Simulation summary

compound & space group & case & functional & computed energy band gap [eV] & observed \\
\hline
orthorhombic LaCoInGaBi & Pmmm & periodic 1/1 multilayer & HSE06 & 0.00 & - \\
tetragonal IrNi$_{4}$ & I4/m & - & MS-B86bl & 0.00 & - \\
tetragonal Ba$_{2}$Pt$_{2}$InSnGe$_{4}$ & P4mm & periodic 2/2 multilayer & HISS & 0.00 & - \\
CsRb3Pt2Bi4 & Amm2 & - & mBJ & 0.69 & - \\
tetragonal BaCa$_{2}$SnO & P4/mmm & - & HSE06 & 0.00 & - \\
orthorhombic WV$_{2}$Re$_{2}$Al & Imm2 & periodic 1/1 multilayer & HSE06 & 0.00 & - \\
orthorhombic CoNiCuSn & Amm2 & periodic 1/1 multilayer & SOGGA & 0.00 & - \\
tetragonal Ta$_{2}$Ti$_{2}$WRu$_{3}$ & P4mm & periodic 2/2 multilayer & HSE06 & 0.00 & - \\
rhombohedral Cu$_{2}$CrSbTe$_{4}$ & R-3m & periodic 1/1 multilayer & r²SCAN & 0.28 & - \\
tetragonal MgGeSbAs & P-4 & periodic 2/2 multilayer & LC-ωPBE & 5.47 & - \\
tetragonal NbWFe$_{2}$Co$_{8}$ & P-4m2 & periodic 2/2 multilayer & HSE06 & 0.00 & - \\
rhombohedral AgInSe$_{2}$ (silver indium selenide) & R-3m & - & LDA & 0.00 & AgInSe2 (chalcopyrite, I-42d): band gap = 1.24 eV (300 K) \\
orthorhombic Li$_{2}$MnBr$_{2}$Cl$_{2}$ & Cmmm & periodic 1/1 multilayer & HISS & 5.37 & - \\
rutile titanium dioxide & - & - & HSEsol & 3.35 & band gap = 3.0 eV (rutile) \\
tetragonal MgCdSe$_{2}$ & I-42d & - & rSCAN & 2.07 & - \\
orthorhombic Ru$_{2}$CuAl$_{3}$ & Cmmm & - & rMS-RPBEl & 0.00 & - \\
orthorhombic BaAg$_{2}$ZnGe & Imm2 & - & r²SCAN & 0.00 & - \\
Mg2NiAl & P63/mmc & - & HSE06 & 0.00 & - \\
PdCd2Cu2Au2 & Pm & 2 + 2 superlattice & r²SCAN & 0.00 & - \\
GdLuO3 & P-3m1 & 2 + 2 superlattice & HSE06 & 5.66 & - \\
monoclinic MgZn$_{3}$Hg$_{2}$Te$_{2}$Se$_{4}$ & Cm & - & r²SCAN & 0.70 & - \\
Ti2Ru3BiSb & R3m & 1 + 1 superlattice & PBEsol0 & 1.66 & - \\
rhombohedral NaSbSe$_{2}$ & R-3m & - & M06-SX & 1.43 & NaSbSe2 (Fm-3m): band gap = 1.3 eV (298 K, approximate) \\
monoclinic TiSnO$_{4}$ & P2/c & periodic 1/1 multilayer & LDA & 2.58 & - \\
trigonal BaSrAu$_{2}$As$_{2}$ & P-3m1 & periodic 1/1 multilayer & M06-SX & 0.00 & - \\
ScLuH2Br4 & P-3m1, no. 164 & 2 + 2 superlattice & r²SCAN+D3(BJ) & 2.96 & - \\
PbAt$_{2}$ & - & sheet, bilayer, 0° twist, At atop Pb & HSE12 & 2.72 & - \\
tetragonal MnFeNi$_{4}$Ga$_{2}$ & P4/mmm & - & LDA & 0.00 & - \\
tetragonal Ca$_{2}$MoSeO$_{8}$ & I-4 & periodic 1/1 multilayer & SG4 & 3.81 & - \\
Ga4TeSeS2 & P3m1 & 2 + 2 superlattice & MN12-SX & 1.15 & - \\
tetragonal W$_{4}$RuRhAg$_{2}$ & P4/mmm & periodic 1/1 multilayer & HSEsol & 0.00 & - \\
ordered SnPbS0.5Se0.5Te & R3m & 2 + 2 superlattice & GW (G0W0@r²SCAN) & 0.50 & - \\